Computed values

Task: estimate the RPBE ΔSCF on r2SCAN+rVV10 geometries result for a surface Ti atom (bonded to 5 N, and to C of the adsorbate; 0.1 Å below the adsorbate-free surface's top heavy atom; one of 2 alike) beside the adsorbed product of the step RuCp2 → Ru(C5H5)* + C5H5* on bare TiN(100) (coverage 0.86 per nm²) (remark: its lab check passed, but had no case like this; the product may have lower forms).
Answer: ΔEB(Ti 2p3/2) relative to the substrate line 0.15 eV